Simulation summary

r2SCAN+U run on Ca2CrO6Ta (space group #11) finished: nearest neighbours (Ta–O) = 1.96 Å, nearest neighbours (Cr–O) = 2.00 Å, nearest neighbours (Ca–O) = 2.29 Å
r2SCAN run on EuNi5As3 (space group Cmcm) finished: nearest neighbours (Ni–As) = 2.26 Å, nearest neighbours (Eu–As) = 3.10 Å
r2SCAN+rVV10 run on La4PPtSe2 (space group #10) finished: nearest neighbours (La–Pt) = 2.93 Å, nearest neighbours (La–P) = 2.96 Å, nearest neighbours (La–Se) = 3.06 Å
r2SCAN run on CaO8Pu3Rb4 (space group #166) finished: nearest neighbours (Pu–O) = 2.33 Å, nearest neighbours (Ca–O) = 2.44 Å, nearest neighbours (Rb–O) = 2.88 Å